Calculated properties

r2SCAN predicts that CuIn2GeO6 (P1) has an elastic stiffness constant C45 of -2.9 GPa, an elastic stiffness constant C46 of 1.5 GPa and an elastic stiffness constant C56 of -11.3 GPa.

r2SCAN gives V12AuSi3 (Pmmm) a D(EF) with spin-orbit interaction of 1.15 per eV per atom.